Calculated properties

At the PET-OMat-S (machine-learned potential) level, HfSi3C4 [P-43m] (Imm2 order with 50% unlike pairs) shows an energy of formation of -0.04 eV/atom.
At the MACE-MPA-0 (machine-learned potential) level, AgScTe2 [P3m1] shows an energy of formation of -0.79 eV/atom.
According to hybrid DFT (HSE06), MgPd3Cu2 [P-3m1] (remark: doubtful: it includes the strain energy of another functional's geometry) has an energy of formation of -0.51 eV/atom.
According to DFT (PBEsol), SnFeCe3 [Pm-3m] has an energy of formation of -0.33 eV/atom.
At the vdW-DF3-opt1 level, Zr2SiC [P63/mmc] shows an energy of formation of -0.86 eV/atom.
At the AM05 level, GaPt2Cr [P4/mmm] (remark: doubtful: it includes the strain energy of another functional's geometry) shows an energy of formation of -0.35 eV/atom.
According to DFT (PBEsol), Li2SiTe3 [Imm2] has an energy of formation of -0.47 eV/atom.
According to OFR2, tetragonal molybdenum digermanide has an energy of formation of -0.12 eV/atom.
According to hybrid DFT (HSE06), Fe4C2AsSe [P-6m2] (remark: doubtful: it relaxed to a cell whose proportions differ from the given one's by over 8%) has an energy of formation of 0.46 eV/atom.
According to rSCAN, NiFe3N4 [P-43m] has an energy of formation of 0.00 eV/atom.
At the DFT (PBEsol) level, NiPdCa [Imma] shows an energy of formation of -0.44 eV/atom.
According to DFT (r2SCAN), MgCu5Sn [P4/mmm] has an energy of formation of 0.07 eV/atom.
At the r2SCAN+rVV10 level, Nb3C [Cmcm] (remark: doubtful: it includes the strain energy of another functional's geometry) shows an energy of formation of -0.20 eV/atom.
According to hybrid DFT (HSE06), delafossite CuScO2 [R-3m] has an energy of formation of -2.55 eV/atom.
According to r2SCAN+rVV10, SbGaSeTe2 [R3m] (remark: doubtful: it includes the strain energy of another functional's geometry) has an energy of formation of -0.24 eV/atom.
According to PET-OMAD-S (machine-learned potential), TiMoSeTe3 [P-6m2] (remark: doubtful: it includes the strain energy of another functional's geometry) has an energy of formation of -0.53 eV/atom.